DFT results

Within DFT (r2SCAN), Sc3FeO6 (Cmc21) (spins alternating (001) planes) is found to have a maximum site-projected spin moment of 3.928 Bohr magnetons and a ΔE relative to the FM-initialized calculation of -6.79 meV per Fe atom. Within hybrid DFT (HSE06), ordered VS0.5Se1.5 (Pmn21, no. 31) is found to have a magnetic moment of 0.38 Bohr magnetons per atom. GaFeRbF6 (P312, no. 149) was studied in DFT-PBEsol (remark: without LO-TO splitting), where its highest phonon wavenumber at q = 0 (without LO–TO splitting) equals 494 cm-1. Within DFT (r2SCAN), Pb7CdBa2 (P-4m2, no. 115) is found to have a theoretical bandgap energy of 0.00 eV. Within PET-OMat-S+D3(BJ) (machine-learned potential), K2Li2HfS4 (C2/m) (+2.25% shear strain between [010] and [001]) is found to have a strain energy E_s of 0.548 meV per atom and a shear stress component of 0.378 GPa. Mo2WTaSe8 (P-6m2, no. 187) (under biaxial strain of +1.5% in the (0001) plane) was studied in DFT (r2SCAN), where its electronic density of states near the Fermi level (within about 0.4 eV) equals 0.196 states/eV per atom. Within PET-OMAD-S (machine-learned potential), Sn2TaHf3 (P-3m1, no. 164) is found to have a modulus of rigidity (Hill average) of 37.77 GPa, an isotropic Young's modulus in the Voigt–Reuss–Hill (VRH) scheme of 103.2 GPa, an elastic tensor component C11 of 205.9 GPa, an elastic tensor component C12 of 115.3 GPa, an elastic tensor component C13 of 66.78 GPa and an elastic tensor component C33 of 249.6 GPa. Pt5SSe4Te5 (P3m1, no. 156) was studied in rSCAN, where its electronic density of states near the Fermi level (within about 0.4 eV) equals 0.344 states/eV per atom. B4 magnesium selenide (uniaxially strained by -2.25% along [11-20]) was studied in TASK, where its theoretical bandgap energy equals 5.06 eV. In experiments on unstrained MgSe (zinc blende, F-43m), the band gap is 4.05 eV (300 K). Ga4PAsSb2 (Amm2, no. 38) (under an applied pressure of 0.5 GPa) was studied in DFT (r2SCAN), where its median optical transition energy equals 3.812 eV. Within HSE06+D3(BJ), C2H7ClN4O5 (P21/c, no. 14) (under an applied pressure of 2 GPa) is found to have a theoretical minimum vertical band gap of 6.658 eV. Within HSEsol, BeCaAsH (P3m1, no. 156) (with the lattice vectors of CaBePH) is found to have an effective mass of electrons of 0.50 mₑ.